* Co (cobalt) [P63/mmc], randomly placed interstitial B atoms, c = 6.2/100 per lattice site, FM starting guess, static ions, averaged over current directions: LDA + Kubo-Greenwood on PBEsol geometries (remark: not checked against measurements; functionals differ widely on it; many defects may have changed form on relaxing; not fully relaxed) residual resistivity of one spin channel alone (spin parallel to the starting moments) 31 μΩ cm, residual resistivity of one spin channel alone (spin antiparallel to the starting moments) 98 μΩ cm
* amorphous-phase Ni60Al15N25, MQ model, initial moments aligned, static atoms: PBEsol + Kubo-Greenwood (remark: this method missed its lab check on glasses; some light atoms bonded to each other; a learned potential made the glass) residual resistivity of one spin channel alone (spin parallel to the starting moments) 430 μΩ cm, residual resistivity of one spin channel alone (spin antiparallel to the starting moments) 430 μΩ cm